Computed values

| Formula | Symmetry | System | Method | Remark | Direction-averaged hole mass m$_{h}$ (harmonic mean) [m₀] |
|---|---|---|---|---|---|
| GaScB$_{2}$N$_{4}$ | #111 | [110] axis strained uniaxially by -0.8% | PBE | - | 1.241 |
| ordered WSe$_{0.75}$Te$_{1.25}$ | #6 | - | PBE | doubtful | 1.063 |